DFT results

r2SCAN+rVV10 predicts that a single Ir adatom at a B step (with a triangular microfacet) of Mg(0001) (remark: the adatom is metastable, as it's lower once it enters or rearranges the surface) has a closest Mg contact distance at the base of the step of 2.44 Å and a Hirshfeld spin moment, absolute value, at the step's foot of 0.00 μB.